Computed values

monoclinic TlCuFe2Se2S2 (No. 6)
functional: DFT (r2SCAN)
largest atomic moment: 3.34 μB
magnetisation: 0.00 T
lead of parallel spins over the best other order: -425.8 meV per magnetic atom

cubic V2FeCo (No. 225)
functional: r2SCAN+rVV10
largest atomic moment: 1.67 μB
magnetisation: 0.69 T
size of the spin polarisation at Fermi level: 73 %
lead of parallel spins over the best other order: 20 meV per magnetic atom

CaCoTeO5 (C2/c)
functional: r2SCAN+U
largest atomic moment: 2.47 μB
magnetisation: 0.00 T
lead of parallel spins over the best other order: -8 meV per magnetic atom

hexagonal FeNi3 (No. 194)
functional: DFT (r2SCAN)
largest atomic moment: 3.19 μB
magnetisation: 1.41 T
size of the spin polarisation at Fermi level: 52 %
lead of parallel spins over the best other order: 72 meV per magnetic atom
measured: Fe0.25Ni0.75 (Pm-3m): ordered moment = 3.1 μB (single crystal, for Fe, 300 K, atomically ordered, neutron scattering); FeNi3 (Cu3Au type, Pm-3m): saturation magnetisation = 1.257 T (ordered, approximate)

monoclinic SrRu2Si (No. 11)
functional: DFT (r2SCAN)
largest atomic moment: 0.83 μB
magnetisation: 0.00 T
size of the spin polarisation at Fermi level: 0.00 %
lead of parallel spins over the best other order: -21 meV per magnetic atom

α-CrF4 (No. 136)
functional: r2SCAN+U+rVV10
largest atomic moment: 1.55 μB
magnetisation: 0.00 T
lead of parallel spins over the best other order: -13 meV per magnetic atom

monoclinic VCrGe2 (No. 12)
functional: DFT (r2SCAN)
largest atomic moment: 2.93 μB
magnetisation: 0.00 T
size of the spin polarisation at Fermi level: 0.00 %

monoclinic CuFeInO4 (No. 10)
functional: r2SCAN+U+rVV10
largest atomic moment: 3.79 μB
magnetisation: 0.00 T
lead of parallel spins over the best other order: -65 meV per magnetic atom

BaCrMoTe4 (Pmma)
functional: DFT (r2SCAN)
remark: the magnetic order is undecided
largest atomic moment: 3.33 μB
magnetisation: 0.29 T
lead of parallel spins over the best other order: 0.0 meV per magnetic atom

monoclinic NaCa5MgNi3O12 (No. 5)
functional: DFT (r2SCAN)
largest atomic moment: 1.90 μB
magnetisation: 0.00 T
lead of parallel spins over the best other order: -2 meV per magnetic atom

hexagonal CdFe4V2O12 (No. 194)
functional: r2SCAN+U
largest atomic moment: 3.83 μB
lead of parallel spins over the best other order: -227 meV per magnetic atom

Cu2TiO4 (C2/c)
functional: r2SCAN+U+rVV10
largest atomic moment: 0.64 μB
magnetisation: 0.00 T
lead of parallel spins over the best other order: -62 meV per magnetic atom